HSE06 on r2SCAN+rVV10 geometries run on a free-standing (011) film of 3 cation layers cut from non-polar orthorhombic (Pbcn) HfO2, indexed on a 4.9 × 5.7 × 5.2 Å cell, bare (remark: this method missed its lab check; it may have no barrier to the lower form; only metastable; the k-mesh can miss a band edge) finished: bulk-based ionization potential (IP) of the surface with higher E_vac = 7.87 eV, ionisation energy I from bulk E_v at the face with lower E_vac = 7.72 eV
DD-PBE0 on HSE06 geometries run on monoclinic ZrO2 (P21/c), Ge on Zr's site next to Nb on Zr's site, charge 0, spin 1/2, about C1 symmetry, nucleus: Nb with 7 O at 1.94 to 2.30 Å, part of the defect, 3.88 Å from the atom with the most spin (remark: transition-metal guests' couplings missed their lab check; this charge is never the stable one) finished: ⁹³Nb Fermi contact hyperfine coupling a_iso = -8.73 MHz, anisotropic hyperfine constant b of ⁹³Nb (A∥ = a + 2b) = 1.94 MHz